DFT results

Compound  System  Theory  Remark  Absolute IR intensity A per cell (E ∥ surface, both directions summed) [km/mol]
a-SiO<sub>2</sub> with 4.1 surface OH sites per nm²  band of the bend of OH bonded to Si (mixed with the motion of the slab's own bonds; the 3rd highest in wavenumber of 3 such; one mode per cell) at the reacting site before the step O-H* + SiMe3(NMe2) → O-SiMe2(NMe2)* + CH4, A<sub>cell</sub> = 1.5 nm²  DFT-PBEsol  not checked against measurements; one small patch, and a learned potential made the glass; less sure, as it couples to atoms that were held; rough, from few k-points  360